Crystal, Space group, Case, Functional, Shear modulus G [GPa], Tensile modulus [GPa], lab value
AlGaCu2Te4, I-4, -, r²SCAN, 28, 71, -
MnBrF, Pmmn, -, r²SCAN, 9, 24, -
Li5SbO5, C2/m, -, r²SCAN, 72, 175, -
AlGeO2, R-3m, -, r²SCAN, 97, 242, -
ZrK2O3, Pnma, -, r²SCAN, 25, 64, -
Cu3Mg2AsO6, R-3c, -, r²SCAN, 65, 169, -
TaZr3C2N2, R-3m, -, r²SCAN, 184, 449, -
Tl2PtF6, P-3m1, -, r²SCAN, 11.3, 30.4, -
Al2Au2Sr, P4/nmm, -, r²SCAN, 30, 80, -
Hf3Lu4O12, P-1, -, r²SCAN, 87, 224, -
V2Nb2C3, C2/m, -, r²SCAN, 145, 362, -
La2Hg3, Cmcm, -, r²SCAN, 20, 53, -
Li3Ho5S8, R-3m, -, r²SCAN, 46, 113, -
BiScS3, Pnma, -, r2SCAN+rVV10, 24, 61, -
TiGeO3, R-3, -, r²SCAN, 24, 60, -
Cr2GaC MAX phase, P63/mmc, no spin, r²SCAN, 136, 333, -
Sn6TlAu12, R-3, -, r2SCAN+rVV10, 18, 51, -
D022 Al3V, -, -, r²SCAN, 111, 260, -
schreibersite (Fe3P), -, -, r²SCAN, 74, 194, -
CdMg2S3, Cc, -, r2SCAN+rVV10, 19, 52, -
AlGeO3, P-31m, -, r²SCAN, 66, 171, -
GaN, -, -, r²SCAN, 114, 287, "shear modulus 118 GPa, Young's modulus 308 GPa (single crystal)"
RhMoTi3, Cmcm, -, r²SCAN, 75, 190, -
KZnAs, P63/mmc, -, r2SCAN+rVV10, 28, 67, -